Calculated properties

crystal & space group & theory & net magnetic moment [μB per atom] \\
\hline
Cu3Se2 & No. 155 & r²SCAN & 0.11 \\
NpAu2K2Te4 & No. 12 & r2SCAN+rVV10 & 0.38 \\
AgCdF6 & P-1 & r²SCAN & 0.00 \\
Ru2AlO6 & No. 150 & r²SCAN & 0.00 \\
MnCu2Cl5 & No. 8 & r2SCAN+U+rVV10 & 0.00 \\
KFeO2 (potassium ferrite) & No. 61 & r2SCAN+U & 0.00 \\
RuV2Ti & No. 216 & r²SCAN & 0.40 \\
Ru3K2O8 & No. 12 & r²SCAN & 0.00 \\